Simulation summary

Crystal; Symmetry; Theory; Remark; Result
Ga₇PAs₆; #119; LDA; doubtful: it includes the strain energy of another functional's geometry; formation energy -0.32 eV atom⁻¹
CrV; #221; r2SCAN; -; bulk modulus B 240 GPa